DFT results

compound, case, functional, remark, log K for binding at 25 °C
formation of [RuF2(H2O)4]⁺ from [RuF(H2O)5]²⁺ and F⁻ in water with loss of H2O, -, PBE0-D3(BJ)/SMD//B3LYP-D4 with no outer waters, the same calculation in ωB97M-V/SMD missed its lab check; the method's mean absolute error on like measurements is 8.8 log units, 18.4
reaction [Fe(C3H4N2)(H2O)5]³⁺ + C3H4N2 ⇌ [Fe(C3H4N2)2(H2O)4]³⁺ + H2O in aqueous solution, "ligand, in any protonation state: imidazole", PBE0-D3(BJ)/SMD//B3LYP-D4 with no outer waters, the same calculation in ωB97M-V/SMD missed its lab check; the method's mean absolute error on like measurements is 8.8 log units, 6.6
the aqueous equilibrium [Cd(H2O)7]²⁺ + HO2⁻ ⇌ [Cd(HO2)(H2O)5]⁺ + 2 H2O, "ligand, in any protonation state: peroxide", PBE0-D3(BJ)/SMD//B3LYP-D4 with 12 explicit outer waters, the same calculation in ωB97M-V/SMD missed its lab check; the method's mean absolute error on like measurements is 2.2 log units, 5.6
binding of the NO3⁻ anion to [Mg(H2O)6]²⁺ yielding [Mg(NO3)(H2O)5]⁺ + H2O in water, "ligand, in any protonation state: nitrate", LC-ωPBE-D3(BJ)/SMD//B3LYP-D4 with no outer waters, the same calculation in ωB97M-V/SMD missed its lab check; the method's mean absolute error on like measurements is 8.8 log units, 0.1
reaction [In(H2O)6]³⁺ + C5H7O2⁻ ⇌ [In(C5H7O2)(H2O)4]²⁺ + 2 H2O in aqueous solution, "ligand, in any protonation state: acetylacetonate", ωB97M-V/SMD//B3LYP-D4 with 12 explicit outer waters plus a DLPNO-CCSD(T) correction found without them, the same calculation in ωB97M-V/SMD missed its lab check; the method's mean absolute error on like measurements is 2.3 log units, 12.4
the aqueous equilibrium [Sr(H2O)9]²⁺ + C6H4O2²⁻ ⇌ [Sr(C6H4O2)(H2O)6] + 3 H2O, "ligand, in any protonation state: catecholate", PBE0-D3(BJ)/SMD//B3LYP-D4 with 12 explicit outer waters, the same calculation in ωB97M-V/SMD missed its lab check; the method's mean absolute error on like measurements is 2.2 log units, 9.6
reaction [In(H2O)6]³⁺ + C5H5N ⇌ [In(C5H5N)(H2O)5]³⁺ + H2O in aqueous solution, "ligand, in any protonation state: pyridine", DLPNO-CCSD(T)/CBS//B3LYP-D4 plus ωB97M-V/SMD solvation with no outer waters, the same calculation in ωB97M-V/SMD missed its lab check; the method's mean absolute error on like measurements is 9.5 log units, 4.4
the aqueous equilibrium [Hg(H2O)6]²⁺ + C3H2O4²⁻ ⇌ [Hg(C3H3O4)(OH)(H2O)2] + 3 H2O, "ligand, in any protonation state: malonate", ωB97M-V/C-PCM//B3LYP-D4 with no outer waters, the same calculation in ωB97M-V/SMD missed its lab check, 25.8